Compound & Space group & System & Method & Result \\
\hline
(11-20)-oriented ordered CdS0.5Se0.5 surface & #156 & thickness t = 8.6 Å & HSE06@PBE & calculated lowest direct bandgap 2.457 eV \\
Ti2MoAl & #225 & - & PBEsol & lattice parameter a 6.287 Å; mass density 5.846 g/cm3; average nearest-neighbour interatomic distance 2.722 Å; shortest interatomic distance d_min 2.722 Å \\
BiPd & P63/mmc & neutral Pd interstitial, 32-atom cell & r²SCAN & largest atomic shift in the host crystal 0.190 Å \\
Ni3Au2Cd3 & #47 & neutral V_Au defect (next to 4 Cd and 8 Ni), 32-atom supercell, referenced to the pure elements & PBE & E_f 1.3 eV \\